Calculated properties

Task: estimate the r²SCAN+rVV10 on rev-vdW-DF2 geometries result for an ordered monolayer of the amine C18H39N (R-NH2 → RNH2*, R = octadecyl) on bare Al(111) surface (3.63 molecules per nm², 1 per cell) (remark: not checked against measurements).
Answer: work function of the bare surface 4.17 eV

Task: estimate the rev-vdW-DF2 result for an ordered monolayer of the carboxylic acid C13H26O2 (R-COOH → RCOO* + ½ H2, R = dodecyl) on bare β-Mo2N(001) (3.69 molecules per nm², 2 per cell) (remark: not checked against measurements; r2SCAN+rVV10's magnetism here may be an artefact).
Answer: work function of the bare surface 4.14 eV